First-principles data

GGA-PBEsol run on HfTi2N3 (No. 139) finished: cell length a = 3.060 angstrom, c lattice constant = 12.97 angstrom, ρ_calc = 8.648 g/cm³, mean nearest-neighbour distance = 2.087 angstrom, shortest interatomic distance d_min = 2.049 angstrom
GGA-PBEsol run on AuInTe2(11-20) slab (No. 156), 6.8 Å thin film finished: surface energy σ = 0.20 J/m2
PET-MAD-S 1.6 (machine-learned potential) run on Al2Cu(001) slab (No. 71), 12.4 Å thin film finished: surface energy σ = 1.16 J/m2
r²SCAN run on LaFeSi(101) slab (No. 129), 10.5 Å thin film (remark: doubtful: it includes the strain energy of another functional's geometry) finished: surface energy σ = 1.42 J/m2
LDA run on fcc actinium(110) slab, 5.9 Å thin film (remark: doubtful) finished: density of states within about 0.2 eV of the Fermi energy = 2.139 states/eV per atom
GGA-PBE run on Ni3Fe, (111) surface slab, ca. 8 Å thick, outermost nickel exchanged for palladium (remark: doubtful) finished: density of states within about 0.2 eV of the Fermi energy = 0.787 states/eV per atom, near-EF spin polarization = -49.15 %
GGA-PBE run on NiIn2(101) slab (No. 140), 4.2 Å thin film finished: surface energy σ = 0.71 J/m2
GGA-PBEsol run on SnSi3(100) slab (No. 51), H-terminated 7.9 Å slab finished: surface energy referenced to the bulk and molecular H2 = 0.154 J/m2
r²SCAN run on NaSbTe2 (No. 166), neutral point defect Cu_i, cell size N_atoms = 28 (remark: doubtful) finished: net spin magnetisation per cell = 0.485 Bohr magnetons, max. atomic spin moment ms = 0.038 Bohr magnetons
PBE+rVV10L run on bcc Fe (Im-3m), (001) surface, 4.3 Å film finished: density of states within about 0.2 eV of the Fermi energy = 1.239 states/eV per atom, near-EF spin polarization = -69.45 %, max. atomic spin moment ms = 2.926 Bohr magnetons
r²SCAN run on wulfenite (lead molybdenum oxide), (001)-oriented surface, 6.0 Å thin film finished: surface energy σ = 0.29 J/m2
GGA-PBEsol run on Heusler LiAg2Sn, neutral point defect Li_Ag, cell size N_atoms = 32 finished: average outward relaxation of the first-neighbor shell around the defect = 0.012 angstrom, largest host-atom relaxation distance = 0.033 angstrom